Simulation summary

MgLaCu (space group P-62m), (10-10) facet, 19.8 Å slab
functional: r2SCAN
surface energy σ: 1.09 J/m²

TiNbSe4 (space group C2/m)
functional: HSE06
D(E) averaged from about 0.4 eV below to about 0.4 eV above EF: 0.297 states/eV per atom

TaSnS3Se (space group P3m1)
functional: LDA
remark: doubtful
D(E) averaged from about 0.4 eV below to about 0.4 eV above EF: 0.303 states/eV per atom

Ta3Nb2W5 (space group P2/m)
functional: HSE06
theoretical Eg: 0.00 eV

U2SbN2 (space group I4/mmm), (100) surface, 7.6 Å film
functional: PBEsol+SOC
remark: doubtful
surface energy σ: 1.48 J/m²

AuAgSb (space group F-43m)
functional: r2SCAN
theoretical Eg: 0.00 eV

Zr2GaN (space group R3m), (11-20) facet, 8.1 Å slab
functional: HISS
remark: doubtful: it includes the strain energy of another functional's geometry
surface energy σ: 1.97 J/m²

Pt2AgSe4 (space group P2/m), Br substitutional on Se (next to 1 Ag and 3 Pt), 1 of 16 replaced
functional: r2SCAN
theoretical largest spacing between adjacent energy levels near the Fermi level: 0.228 eV
theoretical occupied-unoccupied gap: 0.000 eV

CrSi (space group P4/nmm), (001) facet, 10.3 Å slab
functional: r2SCAN
surface energy σ: 2.95 J/m²

K3TiNb2O9 (space group P-3m1), neutral Nb-on-K antisite (site 2 of 2), 30 atoms per supercell
functional: mBEEF
D(E) averaged from about 0.4 eV below to about 0.4 eV above EF: 0.062 states/eV per atom

In5PAsSb3 (space group Imm2), (010) surface, 4.5 Å film
functional: optPBE-vdW
ionisation energy: 4.90 eV

C40 WSi2, Mo substitutional on Si, 1 of 18 replaced
functional: r2SCAN+D3(BJ)-ATM
theoretical occupied-unoccupied gap: 0.000 eV